## Pd segregated to the Σ3(110) twist grain boundary of bcc Mo, one segregated atom for every 0.84 nm² of boundary
r²SCAN results
remark: this method missed its lab check
min E<sub>seg</sub> vs. substitutional solute in bulk Mo (E<sub>seg</sub> < 0: segregation favored): -0.47 eV